Calculated properties

compound  functional  remark  result
Ti(N(CH3)2)Cl adsorbed on Al-terminated Al3Ti(110)  rev-vdW-DF2  the program warned about an electronic state  shortest bond from adsorbate Ti to surface Ti 2.62 angstrom; shortest Ti-Al distance (adsorbate Ti, surface Al) 2.81 angstrom; shortest N-Al distance (adsorbate N, surface Al) 2.01 angstrom; shortest Cl-Al distance (adsorbate Cl, surface Al) 2.60 angstrom; Ti–N bond distance in the adsorbate 2.08 angstrom; C–N bond distance in the adsorbate 1.48 angstrom
Ti(CH$_{2}$) adsorbed on Al-terminated γ-TiAl(110)  rev-vdW-DF2  -  shortest bond from adsorbate Ti to surface Ti 2.42 angstrom; shortest Ti-Al distance (adsorbate Ti, surface Al) 2.68 angstrom; shortest C-Al distance (adsorbate C, surface Al) 2.14 angstrom; Ti–C bond distance in the adsorbate 2.04 angstrom; Ti–H bond distance in the adsorbate 2.04 angstrom; length of the longest C-H bond within the adsorbed species 1.14 angstrom